Simulation summary

* SiH2Cl* on Ni/Si-terminated NiSi(111) precovered with 8.6 CO/nm², supercell area of 1.16 nm²: rev-vdW-DF2 (remark: the layer rearranges into a higher form than its reference, and a lower one may exist) shortest bond from adsorbate Si to surface Si 2.37 Å, Si-H bond length within the adsorbate 1.49 Å, Si-Cl bond length within the adsorbate 2.07 Å
* adsorbed SiHI2 on the Si-terminated tetragonal-phase WSi2(112) slab with a preadsorbed CH coverage of 6.4 nm⁻², supercell area of 1.24 nm²: rev-vdW-DF2 (remark: the surface itself rearranges; the layer rearranges into a higher form than its reference, and a lower one may exist) shortest bond from adsorbate Si to surface Si 2.39 Å, longest I-Si bond length within the adsorbate 2.53 Å, Si-H bond length within the adsorbate 1.50 Å
* SiH3SiHSiH3 adsorbed on Si-terminated CoSi2(111) precovered with 4.0 cyclopentadienyl (Cp) per nm², supercell area of 1.49 nm²: rev-vdW-DF2 (remark: a bond is so stretched that an adsorbate may be little more than its pieces; the layer rearranges into a higher form than its reference, and a lower one may exist; the layer has a lower arrangement that the search missed) shortest bond from adsorbate Si to surface Si 2.31 Å, shortest bond from adsorbate Si to surface Co 2.27 Å, shortest bond from adsorbate H to surface Co 1.51 Å, longest Si-H bond length within the adsorbate 1.50 Å, longest Si-Si bond length within the adsorbate 2.60 Å
* SiH3SiH2 on the N(CH3)2-modified TaSi2(10-12) slab (silicon termination, initial N(CH3)2 surface density 3.9 per nm²), supercell area of 1.53 nm²: rev-vdW-DF2 (remark: the surface itself rearranges; an adsorbed state may be short-lived) shortest bond from adsorbate Si to surface Si 2.51 Å, shortest bond from adsorbate Si to surface Ta 2.61 Å, shortest bond from adsorbate H to surface Ta 1.88 Å, longest Si-H bond length within the adsorbate 1.70 Å, Si-Si bond length within the adsorbate 2.36 Å
* SiH3SiHSiH3 adsorbed on Si-terminated MnP-type RhSi(011) (axes b < a < c) precovered with 4.4 PF3 per nm², supercell area of 1.58 nm²: rev-vdW-DF2 (remark: an adsorbed state may be short-lived) shortest bond from adsorbate Si to surface Si 2.41 Å, longest Si-H bond length within the adsorbate 1.55 Å, longest Si-Si bond length within the adsorbate 2.37 Å
* SiH3 on Si-terminated tetragonal MoSi2(112) in the presence of preadsorbed chlorine (4.8 × 10¹⁴ atoms/cm²), supercell area of 1.24 nm²: rev-vdW-DF2 (remark: the surface itself rearranges; the layer rearranges into a higher form than its reference, and a lower one may exist) shortest bond from adsorbate Si to surface Si 2.36 Å, longest Si-H bond length within the adsorbate 1.50 Å
* cyclo[C(CH3)(SiH2)CHCHCHCH]* on Si-terminated HfSi(210) (b < c < a setting): rev-vdW-DF2 shortest bond from adsorbate Si to surface Si 2.74 Å, shortest bond from adsorbate Si to surface Hf 2.74 Å, shortest bond from adsorbate H to surface Hf 2.10 Å, shortest bond from adsorbate C to surface Si 1.94 Å, shortest bond from adsorbate C to surface Hf 2.42 Å, longest C-C bond length within the adsorbate 1.54 Å